Calculated properties

Crystal; Space group; Case; Theory; Remark; Slab thickness between the outermost nuclei [Å]; Minimum interatomic distance [Å]
AcOH; R3̄m; (101̄0)-oriented surface, 6.0 Å film; GGA-PBEsol; -; 6.084; 2.141
In₄SnTe₅; I4/mmm; (100)-oriented surface, 8.8 Å film; r²SCAN; doubtful: the cells may differ in a second way, such as a distortion that only some of them made, so their differences needn't come from the stated change; 7.705; 2.869
α-HGaO₂; -; (010)-oriented surface, 5.9 Å film; HSE; -; 5.107; 0.983
CaMnAsH; P4/nmm; (100)-oriented surface, 5.7 Å film; GGA-PBEsol; -; 4.102; 2.165